| Compound | Case | Method | Remark | Core-level O 1s binding-energy shift (relative to its element's mean in the defect-free film) [eV] |
|---|---|---|---|---|
| a-InGaZnO4 obtained at a quenching rate of 270 K ps⁻¹ | O atom (neighbours Zn at 1.91 Å (which has 4 O), Zn at 1.92 Å (5 O), In at 2.03 Å (5 O)), quenched sample no. 3, free of defects | LAK ΔSCF on r2SCAN geometries | not checked against measurements; a learned potential made the glass | -0.82 |